Computed values

formula, case, method, remark, thermochemical threshold energy at 0 K [eV]
gas-phase DEA reaction TaI3 + e⁻ → TaI2 + I⁻, -, CCSD(T)//ωB97X-D3(BJ), not checked against measurements; a ground state's spin is unsure, 0.34
electron-impact cracking of Mo(OH)2 gas to Mo(OH)⁺ + OH + 2e⁻, -, ωB97M-V//ωB97X-D3(BJ), not checked against measurements, 11.66
the gas-phase ion-pair formation e⁻ + SiCl2(PMe3) → SiCl2⁻ + PMe3⁺ + e⁻, -, ωB97M-V//ωB97X-D3(BJ), not checked against measurements, 7.74
gas-phase ion-pair dissociation e⁻ + MoOBr4 → MoBr4⁺ + O⁻ + e⁻, -, CCSD(T)//ωB97X-D3(BJ), not checked against measurements; some of this molecule's thresholds have a large triples correction, 11.72
"e + ClO2F → O + ClOF+ + 2e (dissociative ionization, gas phase)", -, r2SCAN-D4//ωB97X-D3(BJ), not checked against measurements, 13.86
gas-phase dissociative electron attachment e⁻ + Rh(Me-amd)(cod) → Rh(cod)⁻ + Me-amd, "Me-amd: N,N'-dimethylacetamidinato, cod: 1,5-cyclooctadiene", r2SCAN-D4//ωB97X-D3(BJ), not checked against measurements; a ground state's spin is unsure, 3.71
gas-phase DEA reaction HfBr2 + e⁻ → HfBr + Br⁻, -, CCSD(T)//ωB97X-D3(BJ), not checked against measurements, 1.24
the gas-phase dissociative ionization e⁻ + SnH3F → SnH2F⁺ + H + 2 e⁻, -, r2SCAN-D4//ωB97X-D3(BJ), not checked against measurements, 11.22
"dissociative electron ionisation of an isolated SiF(OH) molecule giving neutral Si(OH), F⁺ and 2 outgoing electrons", -, CCSD(T)//ωB97X-D3(BJ), not checked against measurements, 23.86
"e + IrFCl → Cl + IrF+ + 2e (dissociative ionization, gas phase)", -, CCSD(T)//ωB97X-D3(BJ), not checked against measurements, 13.49
gas-phase dissociative ionization e⁻ + BCl3(OMe2) → BCl2(OMe2) + Cl⁺ + 2 e⁻, -, r2SCAN-D4//ωB97X-D3(BJ), not checked against measurements, 17.77
non-resonant production of the Lu⁺/O⁻ ion pair by electron impact on gaseous LuO, -, PBE0-D3(BJ)//ωB97X-D3(BJ), not checked against measurements, 10.89
gas-phase dissociative electron attachment e⁻ + Sn(NEtMe)2 → Sn(NEtMe) + NEtMe⁻, -, PBE0-D3(BJ)//ωB97X-D3(BJ), not checked against measurements, 1.92
gas-phase dissociative ionization e⁻ + InH3(OMe2) → InH2(OMe2) + H⁺ + 2 e⁻, -, r2SCAN-D4//ωB97X-D3(BJ), not checked against measurements, 16.63
"dissociative electron ionisation of an isolated CoOF molecule giving neutral CoO, F⁺ and 2 outgoing electrons", -, r2SCAN-D4//ωB97X-D3(BJ), not checked against measurements, 22.73
gas-phase DEA reaction SeOCl2 + e⁻ → SeOCl + Cl⁻, -, CCSD(T)//ωB97X-D3(BJ), not checked against measurements, -1.33
gas-phase dissociative ionization e⁻ + InMe(iPr) → In(iPr)⁺ + CH3 + 2 e⁻, -, CCSD(T)//ωB97X-D3(BJ), not checked against measurements, 7.81
the gas-phase dissociative electron attachment e⁻ + IO2 → IO⁻ + O, -, ωB97M-V//ωB97X-D3(BJ), not checked against measurements, -0.11
electron-induced heterolytic dissociation W(CO)3(PH3) → W(CO)2(PH3)⁻ + CO⁺ in the gas phase, -, PBE0-D3(BJ)//ωB97X-D3(BJ), not checked against measurements, 15.02
the gas-phase ion-pair formation e⁻ + CuCl(NMe3) → Cu(NMe3)⁺ + Cl⁻ + e⁻, -, B2GP-PLYP-D3(BJ)//ωB97X-D3(BJ), not checked against measurements, 7.03
the gas-phase dissociative ionization e⁻ + Ga(MeCp)Me → GaMe + MeCp⁺ + 2 e⁻, -, B2GP-PLYP-D3(BJ)//ωB97X-D3(BJ), not checked against measurements; a ground state's spin is unsure, 9.15
gas-phase dissociative electron attachment e⁻ + AlMe3(NHMe2) → AlMe2(NHMe2) + CH3⁻, -, B2GP-PLYP-D3(BJ)//ωB97X-D3(BJ), not checked against measurements, 3.67
gas-phase dissociative ionization e⁻ + MoCpMe(CO)3 → MoCp(CO)3 + CH3⁺ + 2 e⁻, -, B2GP-PLYP-D3(BJ)//ωB97X-D3(BJ), not checked against measurements, 11.74
electron-induced heterolytic dissociation CF2CFCF2 → C2F3⁻ + CF2⁺ in the gas phase, parent molecule: pentafluoroallyl radical, CCSD(T)//ωB97X-D3(BJ), not checked against measurements, 12.18
"gas-phase dissociative electron attachment e⁻ + 1,4-C6H4(NH2)2 → C6H7N2⁻ (SMILES [NH]c1ccc(N)cc1) + H", "parent molecule: 1,4-diaminobenzene", r2SCAN-D4//ωB97X-D3(BJ), not checked against measurements, 2.42
gas-phase dissociative ionization e⁻ + CoCp(CO) → Co(CO) + Cp⁺ + 2 e⁻, -, r2SCAN-D4//ωB97X-D3(BJ), not checked against measurements, 12.06
gas-phase dissociative electron attachment e⁻ + Si(iPr)Cl3 → Si(iPr)Cl2 + Cl⁻, -, CCSD(T)//ωB97X-D3(BJ), not checked against measurements, 1.28
production of NH2⁻ plus TaO by dissociative attachment of a free electron to vapor-phase TaO(NH2), -, CCSD(T)//ωB97X-D3(BJ), not checked against measurements, 3.32
gas-phase dissociative ionization e⁻ + GeMe(OH)2 → Ge(OH)2⁺ + CH3 + 2 e⁻, -, ωB97M-V//ωB97X-D3(BJ), not checked against measurements, 10.65
the gas-phase dissociative electron attachment e⁻ + NbCl4 → NbCl3 + Cl⁻, -, CCSD(T)//ωB97X-D3(BJ), not checked against measurements, 0.57
the gas-phase dissociative ionization e⁻ + MgCl(OMe) → MgCl + OCH3⁺ (rearranged) + 2 e⁻, -, PBE0-D3(BJ)//ωB97X-D3(BJ), not checked against measurements, 11.10
"e + SiF2BrI → Br + SiF2I+ + 2e (dissociative ionization, gas phase)", -, r2SCAN-D4//ωB97X-D3(BJ), not checked against measurements, 12.19